PbBa2O3 [P-1] by r²SCAN (on a learned potential's structures, which DFT didn't relax again where its forces were small, with any size correction from that potential's own relaxations) → copper interstitial migration energy along the most favorable pathway 1.605 eV
marcasite-type ruthenium diphosphide(110) slab by r²SCAN → surface energy γ 2.01 J m⁻²
Zr2ON2 [C2/m] by HSE → theoretical band gap E_g 2.90 eV
Zr2HfN3 [P-3m1] by r²SCAN+rVV10 → magnetic moment per atom 0.00 μB/atom
Mg8Cu15GeO32 [P1] by r²SCAN+U → volume 11.1 Å³/atom
Na3LiHf2S6 [C2/m], C on S's site by r²SCAN, against HSE06's band edges → E_C − E_D 1.21 eV, acceptor ionisation energy (E_A − E_V) 1.77 eV, depth ΔE of the deepest defect level from the closer of E_c and E_v 1.21 eV
Be3K4O5 [C2/c] by r²SCAN → volume 14.6 Å³/atom
Ti3GaO [Cmcm], (130) surface by r²SCAN → E_ads(F) from r2SCAN -2.788 eV
Zr8Hf7FeO32 [I-42m] by HSE → theoretical band gap E_g 1.96 eV
AgGe15Te8Se8 [P1] by r²SCAN → crystal density 5.69 g/cm³, energy above the lowest-energy combination of other phases 63 meV per atom, cohesive energy of the solid 3.20 eV per atom, D(E_F) 0.17 per eV per atom
Nb4O5 [P4_2/nmc], Br interstitial by r²SCAN → volume occupied by a single inserted Br atom 21.7 Å³, change in total cell magnetisation on addition of one bromine atom 0.78 μB
DyMn2Ge2 [I4/mmm] by r²SCAN (remark: 4f moments left out) → magnetic moment per atom 0.00 μB/atom